crystal  functional  Hirshfeld partial charge on the Re atom of the first product [e]  newly formed Si–Cl bond distance in product 2 [Å]  Mayer bond order (MBO) of the newly formed Si–Cl bond in the second product  Hirshfeld atomic charge of Si in the second reaction product [e]
bimolecular gas-phase abstraction step SiH3 + ReCl5 → SiH3Cl + ReCl4  ωB97X-D3(BJ)  0.44  2.05  1.13  0.34